CuSO3 (C2/m), F on the O site (F(O)) (2-fold site), 1 in 18
functional: r²SCAN+D4
remark: doubtful: it includes the strain energy of another functional's geometry
substitution energy: -0.1 eV

Y2NiF8(110) surface (C2/m), 16.5 Å film
functional: SOGGA
ionization potential: 5.4 eV

Mg3AuN (Pm-3m), O substituting for N, 1 in 8
functional: DFT-LDA
remark: doubtful: it includes the strain energy of another functional's geometry
substitution energy: -2.9 eV

MgZrN2 (Pnma)
functional: r2SCAN meta-GGA
lattice constant a: 6.426 Å
lattice constant b: 4.468 Å
lattice constant c: 7.400 Å

In2AlNAs2(11-20) surface (P3m1), 3.9 Å film
functional: HSEsol
ionization potential: 6.0 eV

LaPdIn(10-10) surface (P-62m), 19.7 Å film
functional: r²SCAN+SOC
work function: 2.8 eV

enargite-type Cu3PSe4, C on the Se site (C(Se)) (site 2 of 3), 1 in 16
functional: MS-B86bl
remark: doubtful: it includes the strain energy of another functional's geometry
substitution energy: 2.4 eV

URhAl (P-62m)
functional: r2SCAN meta-GGA
density of states within about 0.4 eV of the Fermi level: 1.133 states/eV per atom
spin polarisation near the Fermi level: 45.55 %
largest spin moment on one atom: 2.006 μB
measured: ordered moment = 0.94 μB (ZrNiAl type, for U, polarized neutron diffraction)